DFT results

Q: What does r²SCAN give for Ni₃Nb₇O₂₀ (P1̄, no. 2) (remark: the magnetic order is undecided)?
A: The magnetization is 0.07 T and the energetic preference for ferromagnetism over the lowest-lying alternative ordering is 0.0 meV per magnetic atom.

Task: estimate the r2SCAN+U result for vanadium monoxide (Pmmn, no. 59).
Answer: magnetization 0.00 T and energetic preference for ferromagnetism over the lowest-lying alternative ordering -329 meV per magnetic atom

Q: What does r²SCAN give for TaVO₄ (I4₁md, no. 109)?
A: The magnetization is 0.35 T and the energetic preference for ferromagnetism over the lowest-lying alternative ordering is 10 meV per magnetic atom.

Q: What does r²SCAN give for MgFeIr₂ (Fm3̄m, no. 225)?
A: The magnetization is 0.87 T.

Task: estimate the r²SCAN result for Cs₂NiPd₂₉S₄ (P1, no. 1) (remark: the magnetic order is undecided).
Answer: magnetization 0.12 T and unsigned degree of spin polarisation at E_F 21 %